Calculated properties

When the aqueous cleavage of the Zn-O bond of Zn(OH)(H2O)2-OGa(OH)2(H2O) (a cluster model of an oxide of In, Ga, Zn or Sn, such as IGZO or ITO) by HF (3 further explicit waters, etchant at 1 mol/L, a path on which the metal first binds the new group) is calculated with ωB97M-V/SMD//B3LYP-D4 (remark: this method missed its lab check; includes the metal's uptake of water; the metal may hold too few waters; forms with a further bridge, which can be much lower, were left out), the electronic complexation energy (reactant complex minus separated reactants) is -108.8 kJ/mol.
When the reaction Al(CH3CH(CH2)CH3)2(CH3O)* → Al(CH3CH(CH2)CH3)(CH3O)* + CH3CH(CH2)CH3* on Al-terminated D023-ZrAl3(110) is calculated with harmonic transition-state theory on optB88-vdW//rev-vdW-DF2 (remark: the same calculation in rev-vdW-DF2 missed its lab check on barriers; no saddle, as the path falls straight to the products), the log10 of the forward rate constant in s⁻¹ at 200 °C is 13.0, the log10 of the forward rate constant in s⁻¹ at 300 °C is 13.1, the log10 of the forward rate constant in s⁻¹ at 400 °C is 13.1, the lg(k_rev/s⁻¹) at 300 °C, site-normalised, unit coverages is 9.9 and the log10 of the reactive uptake coefficient per gas-surface collision at T = 300 °C is 0.0.
We ran PBEsol ΔSCF on r2SCAN geometries on the aluminum–silicon complex (Al_Si–Si_Hf) in hafnon (HfSiO4) (charge -1, atom: O with 1 Al at 1.74 Å and 2 Hf at 2.03 to 2.20 Å, 1.7 Å from the defect) (remark: such values missed their lab check) and found that its O 1s binding energy shift with respect to the pristine bulk is -1.19 eV.
When a phosphorus substitutional on selenium (P_Se) in 2H-WSe2 (2H polytype, at the measured lattice, charge 0, C3v symmetry, local vibrational mode: the highest of 2, 2-fold degenerate) is calculated with DFT (r2SCAN), the fraction of the mode's kinetic energy localized on the defect's P atom is 0.86, the squared amplitude of the normalised mass-weighted eigenvector on a W atom 2.40 Å from the defect P, larger of 2 such values is 0.05 and the mode KE fraction on one W at 2.40 Å from defect P (lower of 2 values) is 0.05.
When an O atom (bonded to 1 Ga and 3 Zn at 1.87 to 2.13 Å) (the lower in coupling of 2 such) in amorphous Ga-Zn oxide (Ga:Zn = 1:2) (defect-free, quenched sample 7) is calculated with HSE06 on r2SCAN geometries (remark: such values missed their lab check; a learned potential made the glass), the ¹⁷O QCC (C_Q) is -3.29 MHz.
When the fluorine–yttrium complex (F_O–Y_Ge) in α-quartz GeO2 (P3121, No. 152) (charge state +1, total spin 1/2, approximate point group C1) is calculated with PBEsol on HSE06 geometries, the total spin population on the F atoms is 0.00 electrons, the total spin population on the Ge atoms is -0.01 electrons, the total spin population on the O atoms is 1.02 electrons and the total spin population on the Y atoms is -0.01 electrons.
When the yttrium–hydrogen complex (Y_Ca–H_i) in CaF2 (Fm-3m, No. 225) (charge 0, C4v symmetry, local vibrational mode: the 3rd highest of 3, mostly of atoms other than the defect's H) is calculated with DFT (r2SCAN) (remark: may lie within the host's longitudinal optical band), the fraction of the mode's kinetic energy on one F atom 2.35 Å from the defect H atom is 0.18, the kinetic energy distribution (KED) fraction for the most strongly contributing of 3 F atoms located 2.36 Å from the defect H is 0.13, the proportion of the vibrational mode's kinetic energy carried by an F neighbour 2.36 Å away from the H of the defect (2nd greatest share of 3 such neighbours) is 0.09, the mode kinetic energy fraction on F at 2.36 Å from the defect H atom (3rd highest value among 3 such neighbors) is 0.09, the fraction of the mode's kinetic energy on one F atom 2.61 Å from the defect H atom is 0.05 and the KE(F)/KE(mode) for F at 2.62 Å from defect H (higher ratio of 2 such atoms) is 0.03.
We ran r2SCAN ΔSCF on r2SCAN+rVV10 geometries on a C atom (bonded to 3 H and C; one of 2 alike) of intact adsorbed acetylacetone (enol) on fluorinated (001)-oriented m-HfO2 slab with 7.6 bridge-bonded F atoms per nm² (areal coverage of 0.95 per square nanometer) (remark: not checked against measurements; one of several forms of this termination; the surface is metastable, as it has a lower form) and found that its core-level C 1s binding-energy shift relative to C bonded to 3 H and C in gaseous Hacac, a mean over 2 such atoms is 0.14 eV, its initial-state part of the C 1s shift (relative to C bonded to 3 H and C in gaseous Hacac, a mean over 2 such atoms) is 1.20 eV and its final-state (screening) part of the C 1s shift (relative to C bonded to 3 H and C in gaseous Hacac, a mean over 2 such atoms) is -1.06 eV.
We ran B3LYP-D4/C-PCM with 12 explicit outer waters on Zr(C3H3O4)(OH)(H2O)4²⁺ (aq) (pentagonal bipyramidal, singlet, ligand bound by 2 carboxyl O, protonated at carboxyl O; ligand, in any protonation state: malonate) and found that its average Zr–O bond distance for coordinated carboxy groups is 2.172 Å, its average zirconium–hydroxide bond distance is 1.983 Å, its d_avg(Zr–OH₂) is 2.240 Å, its number of H-bonds donated to outer-shell waters is 10 and its number of hydrogen bonds donated to the solute by outer-shell water molecules is 3.
When an O atom (neighbours Zn at 1.97 Å (which has 4 O), Zn at 2.07 Å (5 O), In at 2.08 Å (5 O), In at 2.29 Å (5 O); 2.93 Å from the defect) at an O vacancy (charge 0; the missing O was bonded to 1 In and 3 Zn; nearest metals Zn at 1.7 Å, Zn at 1.8 Å, In at 2.2 Å, Zn at 2.7 Å and In at 3.0 Å) in amorphous indium zinc oxide with an atomic In:Zn ratio of 1:2 is calculated with DFT (r2SCAN) (remark: not checked against measurements; a learned potential made the glass; it may ionize in a larger cell; includes a lasting rearrangement of the glass; with the core hole its sign may differ), the initial-state ΔBE(O 1s) vs. the O mean in the defect-free film is -0.01 eV and the change in the atom's initial-state O 1s binding energy on introducing the defect is -0.38 eV.
We ran RPBE on r2SCAN geometries on Fe migration by the vacancy mechanism in RhSi (Pnma) (on Rh's site, paired with a vacancy of Rh, axes b < a < c) (remark: the same calculation in r2SCAN missed its lab check; an upper bound) and found that its Q at fixed vacancy concentration is 2.31 eV.
When an ordered monolayer of the thiol C11H24OS (R-SH → RS* + ½ H2, R = 11-hydroxyundecyl) on unmodified aluminum (111) (4.15 molecules/nm², 2 per cell) is calculated with BEEF-vdW on rev-vdW-DF2 geometries (remark: not checked against measurements), the work function of the bare surface is 4.27 eV.